At the r2SCAN+rVV10 level, the (001) face of BaPdGa6 (No. 123) shows a surface energy of 1.14 J/m2.
According to PBEsol, the (120) face of βII-Li3VO4 has a surface energy of 0.49 J/m2.
At the r2SCAN+rVV10 level, the (110) face of SnGe4Si (No. 86) shows a surface energy of 1.01 J/m2.
At the r2SCAN level, the (11-1) face of Bi25VO40 (No. 5) (remark: perhaps lowered by a distortion) shows a surface energy of 0.55 J/m2.
At the r2SCAN level, the (20-21) face of TiW4C5 (No. 194) shows a surface energy of 3.56 J/m2.
According to r2SCAN, the (103) face of SrCu9Si4 (No. 140) has a surface energy of 1.48 J/m2.
At the r2SCAN level, the (211) face of WSi (No. 198) shows a surface energy of 2.63 J/m2.
According to r2SCAN, the (112) face of WAl3 (No. 139) has a surface energy of 0.96 J/m2.
At the r2SCAN+rVV10 level, the (21-1) face of Rb2NiTe2 (No. 12) (no spin) shows a surface energy of 0.44 J/m2.
At the r2SCAN level, the (105) surface of YFe2Si2 (I4/mmm) shows a surface energy of 1.83 J/m2.
At the r2SCAN level, the (210) surface of Zn3BeO4 (Pmn21) shows a surface energy of 1.15 J/m2.
According to r2SCAN, the (001) surface of ZnGaAlGeN4 (P21) has a surface energy of 1.84 J/m2.